crystal, symmetry, system, theory, result
Ba3ZrTiSnO9, #38, -, SevenNet-0 (machine-learned potential), highest zone-centre vibration of the computed cell 722.7 cm⁻¹
In2Ga2As2SbP, #6, -, DFT (PBEsol), highest zone-centre vibration of the computed cell 328.8 cm⁻¹; energy of mixing from InGaAsSb and InGaAsP in the Pmn21 structure 14.62 meV/atom
LiBiS2, R-3m, -, r2SCAN meta-GGA, highest zone-centre vibration of the computed cell 267.7 cm⁻¹
chalcopyrite MgGeAs2, -, -, r2SCAN meta-GGA, highest zone-centre vibration of the computed cell 294.3 cm⁻¹
Cu3TaSe2S2, #35, -, DFT (PBEsol), highest zone-centre vibration of the computed cell 407.0 cm⁻¹; energy of mixing from Cu3TaSe4 and Cu3TaS4 in the P-43m structure -3.915 meV/atom
SnGeSc2Te5, #8, -, PET-MAD-S 1.6 (machine-learned potential), highest zone-centre vibration of the computed cell 210.7 cm⁻¹
Pb2LaNbS2O4, #25, -, MACE-MPA-0 (machine-learned potential), highest zone-centre vibration of the computed cell 675.2 cm⁻¹
chalcopyrite ZnGeAs2, -, -, DFT (PBEsol), highest zone-centre vibration of the computed cell 271.4 cm⁻¹
CdHg3Te4, #215, -, Stillinger-Weber (force field), highest zone-centre vibration of the computed cell 186.6 cm⁻¹; energy of mixing from CdTe and HgTe in the F-43m structure 0.013 meV/atom
Li4BrCl3, #221, -, DFT (PBEsol), highest zone-centre vibration of the computed cell 303.2 cm⁻¹; energy of mixing from LiCl and LiBr in the Fm-3m structure 12.27 meV/atom
CsRbAgInBr6, #216, -, MACE-MPA-0 (machine-learned potential), highest zone-centre vibration of the computed cell 163.0 cm⁻¹
Ag2AlF5, P4/mmm, -, PET-MAD-S 1.6 (machine-learned potential), highest zone-centre vibration of the computed cell 701.1 cm⁻¹
Pb4Zr2HfSnO12, #107, -, SevenNet-0 (machine-learned potential), highest zone-centre vibration of the computed cell 775.7 cm⁻¹
InBr3, -, free-standing 2D crystal, PET-OMAD-S (machine-learned potential), highest zone-centre vibration of the computed cell 216.0 cm⁻¹
Sr4Zr2SnPbO12, #83, -, SevenNet-0 (machine-learned potential), highest zone-centre vibration of the computed cell 754.9 cm⁻¹
Sb2S2Te, C2/m, -, r2SCAN+rVV10, highest zone-centre vibration of the computed cell 261.0 cm⁻¹